DFT results

According to DFT-r2SCAN, GeNiSr<sub>7</sub> (#187) has a formation energy per atom of -0.2 eV/atom. At the DFT-r2SCAN level, Ge<sub>5</sub>Na<sub>2</sub>Pd<sub>3</sub> (#72) shows a formation energy per atom of -0.3 eV/atom. According to optB86b-vdW, LiO<sub>2</sub> (#12) has a formation energy per atom of -0.9 eV/atom. At the r2SCAN+D4 level, H2O2 (P41212) shows a formation energy per atom of -0.5 eV/atom. In the lab, HgI4K2 (phase not stated) shows a formation enthalpy of -775 kJ/mol, or -1.147 eV/atom. According to DFT-HSE06, HgI<sub>4</sub>K<sub>2</sub> (#115) has a formation energy per atom of -1.1 eV/atom. According to DFT-r2SCAN, PaUCo2 (Pmma) has a formation energy per atom of -0.1 eV/atom. According to DFT-r2SCAN, MgP<sub>2</sub>Se<sub>6</sub>Sn (#2) has a formation energy per atom of -0.4 eV/atom. According to DFT-PBEsol, Li<sub>4</sub>MgSb (#191) has a formation energy per atom of -0.4 eV/atom.